{"formula": "Si dangling bond with three N back-bonds plus an added H atom near the interface between Si₃N₄ and the polar faces of Al₀.₂₅Ga₀.₇₅N", "case": "1.0 Å into amorphous Si₃N₄ from interface 2 (N face, (0001̄), of Al₀.₂₅Ga₀.₇₅N)", "xc": "HSE06", "remark": "one site in one model; a lower structure may be missing; not checked against measurements", "binding energy of H relative to an interstitial H 5.7 Å into the amorphous Si₃N₄, EF at the Al₀.₂₅Ga₀.₇₅N midgap (positive = bound) [eV]": -0.16}
{"formula": "a-GaZnO (Ga:Zn = 1:1)", "case": "Ga atom (bonded to 5 O at 1.85 to 1.99 Å), melt-quench model no. 3, without defects", "xc": "r²SCAN", "remark": "such values missed their lab check; a learned potential made the glass", "C_Q(⁷¹Ga) [MHz]": -8.2, "EFG asymmetry parameter η": 0.65}